formula  space group  theory  result  experiment
VSbO<sub>4</sub>  I4<sub>1</sub>md, no. 109  DFT (PBE)  mass per unit volume 5.75 g cm⁻³; decomposition energy ΔE<sub>d</sub> (compound minus competing phases) 125 meV per atom; cohesion energy 5.19 eV per atom; DOS(E<sub>F</sub>) 0.21 per eV per atom  VSbO4 (P42/mnm): density = 5.98 g/cm³
Cs<sub>2</sub>TiO<sub>3</sub>  Cmcm, no. 63  r2SCAN meta-GGA  mean atomic volume 23.4 Å³/atom  -